Calculations on vanadium(V) oxide (V$_{2}$O$_{5}$) (P2$_{1}$/c, no. 14) with r2SCAN+rVV10 yield an elastic constant C$_{44}$ of 32.1 GPa, an elastic constant C$_{55}$ of 32.6 GPa, an elastic constant C$_{66}$ of 45.2 GPa, an elastic constant C$_{15}$ of -5.6 GPa, an elastic constant C$_{25}$ of 1.7 GPa and an elastic constant C$_{35}$ of 13.8 GPa.
Calculations on TiV4Mo3 (P4/mmm) with r²SCAN yield an atomic volume of 14.5 Å^3/atom.
With r2SCAN+rVV10, we obtain for BaSnOS (Pbcm, no. 57) an atomic volume of 25.8 Å^3/atom.
With r2SCAN shifted to the HSE06 gap, we obtain for Ag2Bi2SeS3 (Imm2) a calculated absorption edge offset above E$_{g}$ of 0.09 eV, an energy at which direct absorption first reaches 10 per micrometre of 0.80 eV, a 589 nm absorption coefficient due to k-conserving transitions of 42 per μm and a theoretical maximum power conversion efficiency of a 0.5 μm thick solar cell from direct absorption of 17.5 %.
Calculations on ScHfIr6 (P4/mmm) with r²SCAN yield a n(Sc 3d) per atom summed over filled states of 1.9, a scandium 3d band centre (filled states only, Fermi level at zero) of -2.74 eV, a n(Hf 5d) per atom summed over filled states of 3.1, a hafnium 5d band centre (filled states only, Fermi level at zero) of -3.33 eV, a n(Ir 5d) per atom summed over filled states of 7.9 and an iridium 5d band centre (filled states only, Fermi level at zero) of -2.98 eV.
With r²SCAN, we obtain for La$_{4}$PdAu (P4/mcc, no. 124) an elastic constant C$_{11}$ of 78.0 GPa, an elastic constant C$_{12}$ of 49.9 GPa, an elastic constant C$_{13}$ of 35.5 GPa, an elastic constant C$_{33}$ of 57.1 GPa, an elastic constant C$_{44}$ of 12.4 GPa and an elastic constant C$_{66}$ of 16.6 GPa.
Calculations on La$_{3}$Ir$_{2}$Si$_{4}$ (C2/m, no. 12) with r²SCAN yield a Re(ε) at 633 nm of 3.5 and an imaginary part of the relative permittivity at 633 nm of 18.
With r2SCAN+rVV10, we obtain for C$_{2}$H$_{2}$Cl$_{2}$N$_{2}$PbS$_{2}$ (P2$_{1}$2$_{1}$2$_{1}$, no. 19) a ⟨q$_{Bader}$⟩(Pb) of 1.30 e, a ⟨q$_{Bader}$⟩(C) of 0.27 e, a ⟨q$_{Bader}$⟩(N) of -0.78 e, a ⟨q$_{Bader}$⟩(H) of 0.36 e, a ⟨q$_{Bader}$⟩(S) of 0.19 e and a ⟨q$_{Bader}$⟩(Cl) of -0.69 e.